Calculated properties

HSE run on orthorhombic CuPd₃Y₄ [Pmm2, No. 25], neutral vacant Y site (Va_Y) (next to 1 Cu and 6 Pd), 32-site supercell finished: average DOS within approximately ±0.4 eV of the Fermi level = 0.565 states/eV per atom
SevenNet-l3i5+D3(BJ) (machine-learned potential) run on triclinic Al₃GaIn₂Sb₆ [P1, No. 1], Ge substitutional on Al (Ge_Al) (site 1 of 2), 1 in every 9 substituted finished: substitution energy E_sub = 0.76 eV
HISS run on Hg3Zn5S5Se3 [P3m1] finished: calculated max. energy gap near EF = 1.146 eV, calculated E_gap (HOMO-LUMO) = 1.146 eV
PBEsol+DMFT run on Ag₂RhMg₃, thin (101)-oriented layer, approximately 9 Å thick, indexed in the ordered unit cell, with Au on the outermost Ag sites finished: largest local d moment surviving at long times in the paramagnet = 0.055 μB, max. d-shell μ_inst = 0.944 μB, quasiparticle mass renormalisation = 1.040
r²SCAN run on tetragonal Ni₂Ca₃O₆ [I4/mmm, No. 139] finished: unit-cell edge length a = 3.685 Å, c-axis lattice parameter = 18.99 Å, volumetric mass density = 4.298 g cm⁻³, average nearest-neighbor distance = 1.997 Å, mean Ca NN distance = 2.320 Å
PBEsol+SOC run on chalcopyrite CdSiAs2 [I-42d], Fe substituting for Cd, 1 in 8 finished: total spin magnetic moment of the cell = 3.996 μB, largest atomic spin magnetic moment = 3.120 μB, magnitude of the largest atomic orbital magnetic moment = 0.060 μB
HSE run on trigonal Pt₃TeSSe₄ [P3, No. 143], neutral Te on the Se site (Te_Se) (site 2 of 2), 27-atom supercell, referenced to the pure elements (remark: doubtful: it includes the strain energy of another functional's geometry) finished: defect formation enthalpy ΔHf = 0.04 eV
GGA-PBEsol run on trigonal SrRa₂Po₃(101̄0) surface [P3̄m1, No. 164], thickness t = 8.7 Å finished: EA = 3.20 eV